[SevenNet-0 (machine-learned potential)] InNb₆Ti in Pm-3: longitudinal acoustic velocity (polycrystalline average) = 5.275 km s⁻¹, polycrystalline transverse sound velocity = 2.466 km s⁻¹, Debye temperature from elastic constants = 310.8 K
[HSE06] Zn₂PdHf in F-43m: density of states N(E) averaged over approximately EF ± 0.2 eV = 0.303 states/eV per atom, average electron speed at the Fermi level = 6.181 10⁵ m/s, Voigt–Reuss–Hill shear modulus = 31.69 GPa, Hill-averaged Young's modulus = 88.02 GPa, C11 = 145.9 GPa, C12 = 124.6 GPa